DFT results

1. CsMnCl3 (space group Pm-3m), neutral Cl vacancy, 40-atom cell, from the pure elements: DFT (PBEsol) ΔEf 3.8 eV
2. double perovskite PtCoLa2O6: optB88-vdW total magnetic moment per atom 0.3 μB per atom
3. Ge9C (space group Cm), neutral Ge self-interstitial (Ge_i), 30-atom cell, Ge-rich: PET-OMat-S (machine-learned potential) ΔEf 1.4 eV
4. (0 1 0) Au3YCa2 surface (space group Cmmm), 15.2 Å film: DFT-LDA work function φ 2.3 eV
5. (0 1 0) Pt2Y7Se2 surface (space group Imm2), 22.6 Å film: r²SCAN+SOC DOS within ~0.2 eV of EF 0.839 states/eV per atom
6. AlIn6P5Sb2 (space group R3m), S-on-P substitution (S_P) (site 2 of 5), 20% S: DFT-LDA (remark: doubtful) cell spin magnetic moment 0.073 μB, largest local spin magnetic moment μ_spin 0.052 μB
7. ReCoSr2O6 (space group P21/c): BEEF-vdW (remark: not the ground state) largest local spin magnetic moment μ_spin 2.334 μB
8. In5AgY3 (space group P31m), neutral H interstitial defect (H_i), 27-atom cell: TM DOS within ~0.4 eV of EF 0.439 states/eV per atom
9. (0 1 0) ZnBa2NAs surface (space group P21/m), 8.3 Å film: DFT (r2SCAN) electron affinity 1.9 eV
10. chalcopyrite CuBSe2, Ir-on-Cu substitution (Ir_Cu), 1 in 8: hybrid DFT (HSE06) (remark: doubtful) computed widest band gap in the vicinity of the Fermi level 0.934 eV
11. Al2NP (space group Pmn21), neutral H interstitial defect (H_i), 32-atom cell: hybrid DFT (HSE06) computed energy gap between occupied and unoccupied states 0.000 eV
12. ZrS2 (space group R-3m), 2D sheet, 2 layers: DFT-LDA hole conductivity effective mass (directional harmonic mean) 0.239 m_0
13. LiNaH2S2 (space group C2), neutral Na-on-Li antisite defect (Na_Li), 24-atom cell, from the pure elements: DFT (r2SCAN) ΔEf 0.4 eV
14. (10-10) In3Pt2Ca3 surface (space group P-62m), 12.7 Å film: optB88-vdW work function φ 3.2 eV
15. Rh6MnNb (space group P4/mmm), neutral Rh-on-Mn antisite defect (Rh_Mn), 32-atom cell, from the pure elements: SevenNet-0 (machine-learned potential) ΔEf 0.9 eV
16. RbGeFBr2 (space group P21/m), neutral vacancy on the Br sublattice (V_Br), 40-atom cell: r²SCAN+D3(BJ) computed widest band gap in the vicinity of the Fermi level 2.296 eV, computed energy gap between occupied and unoccupied states 1.329 eV
17. (0 0 1) NaCl-type BiGd surface, 12.6 Å film: hybrid DFT (HSE06) total magnetic moment per atom 3.5 μB per atom
18. Ag3ScCa2 (space group P4/mmm), neutral vacancy on the Ca sublattice (V_Ca), 24-atom cell: DFT (r2SCAN) mean outward displacement of first-shell atoms from the defect site -0.086 Å, max. displacement of host atoms 0.422 Å
19. (0 0 1) B31 NiSi surface, 8.3 Å film: vdW-DF2 work function φ 5.0 eV [measured: NiSi (Pnma): work function = 4.84 eV (approximate value)]
20. Cu2Au6Ag2Mn (space group C2/m): HISS DOS within ~0.4 eV of EF 0.220 states/eV per atom, spin polarization P close to the Fermi level -3.57 %, largest local spin magnetic moment μ_spin 4.575 μB
21. TiBaS4 (space group C2/c): hybrid DFT (HSE06) formation energy per atom -1.5 eV per atom
22. La2STe2 (space group Cmc21): N12-SX computed energy band gap 1.9 eV
23. (0 0 1) PtCo2 surface (space group I41/amd), 5.5 Å film: DFT (PBEsol) surface energy per unit area 2.4 J/m^2
24. TiPt2Ga (space group Pmmn), neutral Ga-on-Ti antisite, 32-atom cell, from the pure elements: PET-OMat-S (machine-learned potential) ΔEf 1.7 eV
25. Y2S3 (space group Pnma): hybrid DFT (HSE06) computed energy band gap 1.4 eV [measured: Y2S3 (monoclinic, P21/m): band gap = 2.58 eV]
26. orthorhombic SnSrO3 (space group Pnma), P-on-O substitution (P_O) (5-fold site), 1 in 24: hybrid DFT (HSE06) unit-cell parameter a 5.808 Å, lattice parameter b 8.125 Å, c 5.806 Å, average distance from the dopant site to its 2 nearest neighbors 2.375 Å, change in average atomic volume 3.886 %
27. (1 0 0) Al3ZnBa surface (space group I-4m2), 6.7 Å film: DFT (PBEsol) DOS within ~0.2 eV of EF 0.679 states/eV per atom
28. WSSe (space group Pmma): rev-vdW-DF2 (remark: doubtful: it includes the strain energy of another functional's geometry) formation energy per atom -0.8 eV per atom
29. Hg6CdZn3S4Te6 (space group Pm): hybrid DFT (HSE06) computed energy band gap 0.0 eV
30. (1 0 0) Al2CuAsSe2 surface (space group I-4m2), 3.9 Å film: DFT (PBEsol) electron affinity 4.0 eV
31. Ir8Ru (space group I4/mmm): SevenNet-0 (machine-learned potential) bulk modulus B0 311 GPa
32. K4Cs4Te3Se (space group I4mm): DFT (PBEsol) formation energy per atom -1.0 eV per atom